Ni₂ZnAl₂ in P4/mbm, #127; DFT (r2SCAN); width of the energy range where the principal components of Re ε differ in sign 0.00 eV; average interband contribution to Im(ε) in the 800–2500 nm range 24
Sr₂Rh in Pnma, #62; DFT (r2SCAN); width of the energy range where the principal components of Re ε differ in sign 0.00 eV; average interband contribution to Im(ε) in the 800–2500 nm range 18
LaMgPt₄Al₂ in R3̄m, #166; DFT (r2SCAN); width of the energy range where the principal components of Re ε differ in sign 0.00 eV; average interband contribution to Im(ε) in the 800–2500 nm range 47
LaNi₂GaSb in P4/nmm, #129; DFT (r2SCAN); width of the energy range where the principal components of Re ε differ in sign 0.00 eV; average interband contribution to Im(ε) in the 800–2500 nm range 30
Zr₄NiAu in P4/mcc, #124; DFT (r2SCAN); width of the energy range where the principal components of Re ε differ in sign 0.00 eV; average interband contribution to Im(ε) in the 800–2500 nm range 63
CaY₂GaO in P4/mmm, #123; DFT (r2SCAN); width of the energy range where the principal components of Re ε differ in sign 0.08 eV; average interband contribution to Im(ε) in the 800–2500 nm range 12
SrYMg₆ in Amm2, #38; DFT (r2SCAN); width of the energy range where the principal components of Re ε differ in sign 0.00 eV; average interband contribution to Im(ε) in the 800–2500 nm range 40
Ca₃Pd₉B₂As in P3̄m1, #164; DFT (r2SCAN); width of the energy range where the principal components of Re ε differ in sign 0.00 eV; average interband contribution to Im(ε) in the 800–2500 nm range 42
CaMgZn₁₀ in Pmmm, #47; DFT (r2SCAN); width of the energy range where the principal components of Re ε differ in sign 0.00 eV; average interband contribution to Im(ε) in the 800–2500 nm range 48
Sc3P2Te in P63/mmc; DFT (r2SCAN); width of the energy range where the principal components of Re ε differ in sign 0.44 eV; average interband contribution to Im(ε) in the 800–2500 nm range 12
Mg₂MnNbN₄ in P2/m, #10; DFT (r2SCAN); width of the energy range where the principal components of Re ε differ in sign 0.24 eV; average interband contribution to Im(ε) in the 800–2500 nm range 3.3
Ba₂CuAg in Amm2, #38; DFT (r2SCAN); width of the energy range where the principal components of Re ε differ in sign 0.00 eV; average interband contribution to Im(ε) in the 800–2500 nm range 25